Simulation summary

At the r2SCAN+rVV10 with HSE06 band edges level, a Mo antisite on the Te site ($\mathrm{Mo_{Te}}$) in MoTe$_{2}$ (P-6m2) (at (x, y, z) = (0, 0, 0.24), Wyckoff 2g) (remark: further charges may be stable) shows a charge-state transition level (+2/0) referenced to the VBM of 0.38 eV, a charge-state transition level (+2/0) under the CBM of 0.90 eV, a charge-state transition level (0/-1) referenced to the VBM of 0.79 eV and a charge-state transition level (0/-1) under the CBM of 0.48 eV. At the HSE06 level, Ar in an interstitial position ($\mathrm{Ar_{i}}$) in o-HfO$_{2}$ (Pca2$_{1}$) (remark: further charges may be stable) shows a charge-state transition level (+4/+3) referenced to the VBM of 0.44 eV, a charge-state transition level (+4/+3) under the CBM of 5.64 eV, a charge-state transition level (+3/+2) referenced to the VBM of 0.85 eV, a charge-state transition level (+3/+2) under the CBM of 5.24 eV, a charge-state transition level (+2/0) referenced to the VBM of 1.44 eV and a charge-state transition level (+2/0) under the CBM of 4.65 eV. At the DD-RSH-CAM level, a vacant O site ($\mathrm{Va_{O}}$) in AlGaO$_{3}$ (Pna2$_{1}$) (4a (0.15, 0.83, 0.82)) (remark: further charges may be stable) shows a charge-state transition level (+2/+1) referenced to the VBM of 5.39 eV, a charge-state transition level (+2/+1) under the CBM of 1.62 eV, a charge-state transition level (+1/0) referenced to the VBM of 5.52 eV and a charge-state transition level (+1/0) under the CBM of 1.49 eV. According to r²SCAN, Si on the Ga site complexed with H in an interstitial position ($\mathrm{Si_{Ga}}$–$\mathrm{H_{i}}$) in wurtzite GaN has a charge-state transition level (+2/0) referenced to the VBM of 1.71 eV. According to r2SCAN with HSE06 band edges, Cd vacancy in Cd2BeO3 (Cmc21) has a charge-state transition level (-1/-2) referenced to the VBM of 1.35 eV and a charge-state transition level (-1/-2) under the CBM of 0.79 eV. According to r2SCAN+rVV10 with HSE06 band edges, a Te antisite on the Cd site ($\mathrm{Te_{Cd}}$) in ZnCdTe$_{2}$ (Cm) (2a (0.24, 0, 0.74)) (remark: further charges may be stable) has a charge-state transition level (+2/+1) referenced to the VBM of 0.05 eV, a charge-state transition level (+2/+1) under the CBM of 1.78 eV, a charge-state transition level (+1/0) referenced to the VBM of 0.42 eV, a charge-state transition level (+1/0) under the CBM of 1.42 eV, a charge-state transition level (0/-2) referenced to the VBM of 1.41 eV and a charge-state transition level (0/-2) under the CBM of 0.43 eV. At the HSE06 level, Na on the Ca site ($\mathrm{Na_{Ca}}$) in orthorhombic Ca$_{2}$Si (crystallographic site 4c, frac. coords. [0.02, 0.25, 0.18]) shows a charge-state transition level (0/-1) referenced to the VBM of 0.01 eV and a charge-state transition level (0/-1) under the CBM of 0.70 eV. At the HSE06 level, S on the O site ($\mathrm{S_{O}}$) in MgSeO$_{4}$ (Cmcm) (Wyck. 8f, x/a = 0, y/b = 0.24, z/c = 0.04) shows a charge-state transition level (+2/+1) referenced to the VBM of 2.59 eV, a charge-state transition level (+2/+1) under the CBM of 2.75 eV, a charge-state transition level (+1/0) referenced to the VBM of 3.32 eV and a charge-state transition level (+1/0) under the CBM of 2.03 eV.